Task: estimate the PBEsol result for monoclinic BiSb (space group #10) ([001], [010] shear strain component = +3%).
Answer: avg. NN distance r$_{NN}$ 2.969 Å, d$_{min}$(Sb–first shell) 2.913 Å and maximum first-shell bond length around antimony 3.505 Å

Q: What does r2SCAN+rVV10 give for TiC (space group P63/mmc) (at 10 GPa)?
A: The Fermi-level density of states is 0.134 states/eV per atom.

Task: estimate the PBEsol result for tetragonal Au$_{2}$ZnSnSe$_{4}$ (space group #121).
Answer: volume per atom 25.5 Å3/atom

Q: What does GFN1-xTB (tight binding) give for trigonal Al$_{3}$P$_{2}$As (space group #156) ((0001) biaxial strain, ε$_{∥}$ = +2.4%, ε$_{⊥}$ = 0)?
A: The strain energy E$_{s}$ is 11.87 meV atom⁻¹ and the mean in-plane stress σ$_{∥}$ (positive = tensile) is 3.453 GPa.

Task: estimate the PBE+U result for orthorhombic Mn$_{2}$Sb$_{2}$Sn$_{4}$O$_{13}$ (space group #44).
Answer: net spin moment 0.29 Bohr magnetons per atom

Task: estimate the PBE+U result for triclinic K$_{3}$Mn$_{2}$F$_{9}$ (space group #1).
Answer: formation energy -2.94 eV/atom

Q: What does rev-vdW-DF2 give for hexagonal GeC (space group #194) (pressure: 0.5 GPa)?
A: The calculated band gap is 0.20 eV.

Q: What does AM05 give for tetragonal Ba$_{2}$ZrPbO$_{6}$ (space group #123) ((001) in-plane biaxial strain of +1.2%)?
A: The m$_{e}$* is 0.18 m_0.

Q: What does PBE give for WC-type VC (remark: doubtful)?
A: The formation energy is -0.16 eV/atom.
Experiment gives VC (Fm-3m) a formation enthalpy of -101.78 kJ/mol (298 K).

Q: What does PBEsol give for tetragonal HfNi$_{2}$Si$_{2}$ (space group #139) (-2% uniaxial strain parallel to [001])?
A: The density of states within about 0.2 eV of the Fermi energy is 0.481 states/eV per atom, the strain energy E$_{s}$ is 2.646 meV atom⁻¹ and the σ$_{uniaxial}$ (tensile > 0) is -3.353 GPa.

Task: estimate the PBE result for MgNiFe4O8 (space group R3m) (+1.12% shear strain between [11-20] and [0001]).
Answer: near-E$_{F}$ spin polarization -12.44 %, largest atomic spin magnetic moment 3.856 Bohr magnetons and shear stress 0.525 GPa

Q: What does PET-OMAD-S (machine-learned potential) give for trigonal GaAl$_{2}$N$_{3}$ (space group #164) ((10-10) in-plane biaxial strain of +3.6%)?
A: The volume per atom is 9.2 Å3/atom.

Task: estimate the PBEsol result for hexagonal WP (space group #194).
Answer: ρ 12.54 g/cm3, avg. NN distance r$_{NN}$ 2.448 Å, lattice parameter along the a axis 3.197 Å, cell parameter along the c axis 6.431 Å and minimum pair distance r$_{min}$ around W sites 2.448 Å
In experiments on WP (MnP-type, Pnma), the density is 12.3 g/cm³.

Q: What does PBEsol give for monoclinic TaIrO$_{4}$ (space group #14) (pressure: 10 GPa) (remark: doubtful: the gap is so narrow that the bands may be inverted)?
A: The directionally averaged hole effective mass (harmonic mean) is 0.968 m_0.

Task: estimate the PBEsol result for InGa2N2As (space group P3m1) (-3% biaxial strain in the (11-20) plane).
Answer: density of states within about 0.2 eV of the Fermi energy 0.107 states/eV per atom, strain energy E$_{s}$ 19.86 meV atom⁻¹ and mean in-plane stress σ$_{∥}$ (positive = tensile) -6.599 GPa

Q: What does revPBE give for orthorhombic TiSi (space group #65)?
A: The density of states within about 0.2 eV of the Fermi energy is 0.564 states/eV per atom and the mean Fermi speed is 4.704 10⁵ m/s.